Calculated properties

When the etch step (*Si)3SiF + F(g) → (*Si)2SiF2 + *Si• (F• breaking the Si-Si back bond) on Si(111) with one H on each top Si atom (surface unit cell of 1.15 nm²) is calculated with r2SCAN+rVV10 (remark: its electronic state is in doubt; the etchant has already bound at the start; the saddle may be that of another motion), the zero-point correction to the activation barrier (from the start of the path) is -0.03 eV and the zero-point correction to the transition-state energy (relative to the separated reactants) is 0.03 eV.

When an N atom (in C8H20MoN3; bonded to 2 H and Mo; accepting an H bond from O) of the adsorbed product of the step O-Mo(NtBu)2(NMe2)* + NH3 → O-Mo(NtBu)2(NH2)* + HNMe2 (earlier: Mo(NtBu)2(NMe2)2 binds at O-H and loses NMe2 as HNMe2) on SiO₂(101) (α-cristobalite, single SiOH: 4.9 nm⁻²) (areal coverage of 0.61 per square nanometer) is calculated with r2SCAN+rVV10 (remark: the product may have lower forms), the bond length N-H is 1.01 Å, the bond length N-Mo is 2.01 Å, the hydrogen-bond length from H to its acceptor (accepted from O) is 1.77 Å and the height above the adsorbate-free surface's top heavy atom is 1.6 Å.

We ran optB88-vdW//r2SCAN+rVV10 on the reaction Ru(tmm)(CO)3 → Ru(tmm)(CO)2* + CO (Ru(tmm)(CO)3 = tricarbonyl(trimethylenemethane)ruthenium) at a full inhibitor layer of aniline (bound by aniline + OH* → C6H6N* + H2O; 4.2 per nm²), less one molecule per cell, on a-HfO₂ with an OH site density of 6.7 sites/nm² (1.19 nm² surface unit cell) (remark: not checked against measurements; one patch of a glass that a learned potential made) and found that its reaction energy (from the separated reactants to the separated products) is 1.47 eV.

We ran transition-state theory on optB88-vdW//r2SCAN+rVV10 on the reaction [C5H14NSi]* + Hf(NMe2)4 → NMe2* + [C5H14NSi]Hf(NMe2)3* (Hf(NMe2)4 = tetrakis(dimethylamido)hafnium) at a full inhibitor layer of (dimethylamino)trimethylsilane (bound by SiMe3(NMe2) → SiC5H14N* + ½ H2; 2.0 per nm²) on pristine W(110) (surface cell area 1.48 nm², p = 10 Pa) (remark: not checked against measurements; the product can fall back, so it assumes a further step that takes 1 s; with estimated vibrations) and found that its log10 of the net rate per site in s⁻¹, ignoring competing reactions (150 °C) is -25.9, its log10 of the net rate per site in s⁻¹, ignoring competing reactions (250 °C) is -22.3 and its log10 of the net rate per site in s⁻¹, ignoring competing reactions (350 °C) is -20.0.

We ran ωB97M-V//ωB97X-D3(BJ) on the gas-phase formation of Cl⁻ and Si(NH₃) from the loosely held adduct SiCl(NH₃)⁻ (remark: not checked against measurements) and found that its dissociation energy at 0 K is 1.32 eV.

We ran PBE0-D3(BJ)/SMD//B3LYP-D4 on the aqueous cleavage of the Ga-O bond of Ga(OH)2(H2O)-OSn(OH)3 (a cluster model of an oxide of In, Ga, Zn or Sn, such as IGZO or ITO) by water (neat H₂O, hydrolytic route, 3 added explicit H₂O) (remark: this method missed its lab check; the change with temperature is unreliable; the metal has fewer neighbors than in many solids, so may react far more easily than its film; the metal may hold too few waters; ωB97M-V's barriers on metals are below measured ones; forms with a further bridge, which can be much lower, were left out) and found that its log10 of the Eyring rate per bond in s⁻¹ (80 °C, in pure water) is 9.0 and its log10 of the Eyring rate per bond in s⁻¹ (160 °C, in pure water) is 9.7.

When an O atom (bonded to 1 In and 2 Zn; 2.97 Å from the defect) at an O vacancy holding two H (charge +2; as one H on metal and a hydroxyl; the missing O was bonded to 2 In and 1 Ga; nearest metals Ga at 1.8 Å, In at 2.1 Å, In at 3.0 Å, Ga at 3.7 Å and Ga at 3.7 Å) in InGaZnO₄ in the amorphous state is calculated with r²SCAN (remark: not checked against measurements; a learned potential made the glass; without the cell's charged background, about 0.2 eV higher per unit of positive charge; with the core hole its sign may differ), the initial-state O 1s binding-energy shift (relative to its element's mean in the defect-free film) is -0.56 eV and the initial-state O 1s binding-energy shift (relative to the same atom without the defect) is 0.18 eV.

We ran HSE06 on r2SCAN geometries on a Zn atom (neighbours O at 1.95, 1.96 and 1.97 Å; H at 1.75 and 1.85 Å; nearest metal Zn at 3.01 Å; 1.75 Å from the defect) at an O vacancy holding two H (charge +1; as two H on metals; the missing O was bonded to 4 Zn; nearest metals Zn at 1.8 Å, Zn at 1.9 Å, Zn at 1.9 Å, Zn at 2.1 Å and Ga at 3.5 Å) in a-In–Ga–Zn–O with cation ratio In:Ga:Zn = 5:1:6 (remark: a learned potential made the glass; the structure isn't a minimum in HSE06; this form is never the stable one in HSE06) and found that its net s spin on the atom (in its PAW sphere) is -0.011 electrons, its net p spin on the atom (in its PAW sphere) is -0.004 electrons and its net d spin on the atom (in its PAW sphere) is 0.060 electrons.

When a vacant aluminum site in Al₃Ir in P6₃/mmc, hexagonal is calculated with r²SCAN (remark: not checked against measurements; the crystal distorts easily, so it may depend on the cell), the migration volume (along c) is 3.0 Å³, the Vineyard attempt frequency (along c) is 0.12 THz and the magnitude of the saddle's imaginary frequency (along c) is 2.8 THz.

We ran r2SCAN ΔSCF on r2SCAN+rVV10 geometries on a C atom (bonded to H and 2 C, and to 3 Mo of the surface) of intact adsorbed HfCp2Me2 on bare Mo(110) surface (areal coverage of 0.89 per square nanometer) (remark: not checked against measurements; partly dissociated, with a bond stretched by over 18%; at best metastable, as a reacted form is lower) and found that its core-level C 1s binding-energy shift (relative to C bonded to H, 2 C and Hf in gaseous HfCp2Me2, after adding the adsorbate-free surface's work function) is -0.57 eV, its initial-state part of the C 1s shift (relative to C bonded to H, 2 C and Hf in gaseous HfCp2Me2, after adding the adsorbate-free surface's work function) is 2.06 eV and its final-state (screening) part of the C 1s shift (relative to C bonded to H, 2 C and Hf in gaseous HfCp2Me2, after adding the adsorbate-free surface's work function) is -2.63 eV.

We ran GGA-PBEsol on LiPt₇ in Fm-3m, cubic (after r2SCAN structural relaxation) and found that its product ρλ of resistivity and mean free path (constant mean free path) is 5.27 ×10⁻¹⁶ Ω m².

When the aqueous ionization of [Cu(C₅H₇O₂)(H₂O)₄]⁺ to [Cu(C₅H₇O₂)(OH)(H₂O)₂] and H⁺ accompanied by H₂O loss (ligand, in any protonation state: acetylacetonate) is calculated with PBE0-D3(BJ)/SMD//B3LYP-D4 with no outer waters and a literature proton hydration energy (remark: the same calculation in ωB97M-V/SMD missed its lab check; the method's mean absolute error on like measurements is 4.1 log units), the pKa at 25 °C is 9.5.